Simulation summary

Crystal, Symmetry, Case, Method, Remark, Result
Ti2FeIr, P4/mmm, "manganese replacing iron, 1 in 8", DFT (PBEsol), -, D(E) averaged from about 0.4 eV below to about 0.4 eV above EF 0.746 states/eV per atom; spin polarization near EF 31.16 %; M_tot per cell 4.048 Bohr magnetons; maximum local spin moment 0.905 Bohr magnetons
RuCo2Ni, P4/mmm, "Au substituting for Ru, 25% Au", HSE06 hybrid DFT, -, D(E) averaged from about 0.4 eV below to about 0.4 eV above EF 0.315 states/eV per atom; spin polarization near EF -43.54 %; M_tot per cell 26 Bohr magnetons; maximum local spin moment 2.220 Bohr magnetons
MnIrPt2, P4/mmm, "neutral antisite manganese on the iridium sublattice, 32-atom cell", HSE06 hybrid DFT, -, D(E) averaged from about 0.4 eV below to about 0.4 eV above EF 0.531 states/eV per atom; spin polarization near EF 1.13 %; maximum local spin moment 4.358 Bohr magnetons
InSb-IV, Cmcm, "Sc substituting for In (site 1 of 2), 1 in 12", DFT (PBEsol), -, D(E) averaged from about 0.4 eV below to about 0.4 eV above EF 0.404 states/eV per atom
Zr2Ti3C5, R-3m, "neutral C vacancy (site 2 of 3), 40-atom cell", DFT (PBEsol), -, D(E) averaged from about 0.4 eV below to about 0.4 eV above EF 0.210 states/eV per atom
Cr4Al3, I4/mmm, -, r2SCAN meta-GGA, doubtful, D(E) averaged from about 0.4 eV below to about 0.4 eV above EF 0.344 states/eV per atom; spin polarization near EF 35.89 %; maximum local spin moment 1.974 Bohr magnetons
dipalladium silicide, P31m, -, DFT-LDA, -, D(E) averaged from about 0.4 eV below to about 0.4 eV above EF 0.209 states/eV per atom
LaMnAl3, R-3m, "magnesium replacing manganese, 1 in 7", r2SCAN meta-GGA, "doubtful: the average over energy may be far from the value at the Fermi level itself, and can even change the other way", D(E) averaged from about 0.4 eV below to about 0.4 eV above EF 0.305 states/eV per atom
LaAg2O4, I4_1/a, "neutral helium at an interstitial site, 28-atom cell", r2SCAN+D3(BJ), -, D(E) averaged from about 0.4 eV below to about 0.4 eV above EF 0.441 states/eV per atom
Y3Ag8, C2/m, -, r2SCAN meta-GGA, -, D(E) averaged from about 0.4 eV below to about 0.4 eV above EF 0.459 states/eV per atom
CuGa5, I4/mcm, "Ni substituting for Cu, 1 in 4", r2SCAN meta-GGA, -, D(E) averaged from about 0.4 eV below to about 0.4 eV above EF 0.257 states/eV per atom
AlB2-type zirconium boride, -, "cerium replacing zirconium, 1 in 8", r2SCAN meta-GGA, -, D(E) averaged from about 0.4 eV below to about 0.4 eV above EF 0.275 states/eV per atom
Ba2LaPd4Sn3, P-4m2, "neutral palladium-site vacancy (site 3 of 3), 30-atom cell", HSE03, -, D(E) averaged from about 0.4 eV below to about 0.4 eV above EF 0.546 states/eV per atom
tungsten hemiboride, I4/mcm, "hafnium replacing tungsten, 1 in 16", HSE06 hybrid DFT, -, D(E) averaged from about 0.4 eV below to about 0.4 eV above EF 0.392 states/eV per atom
V2MoMn, Fm-3m, "titanium replacing vanadium, 12.5% Ti", DFT-LDA, -, D(E) averaged from about 0.4 eV below to about 0.4 eV above EF 0.718 states/eV per atom
BaAu6Si8, R-3, "gallium replacing silicon (6-fold site), 1 in 16", DFT (PBEsol), -, D(E) averaged from about 0.4 eV below to about 0.4 eV above EF 0.363 states/eV per atom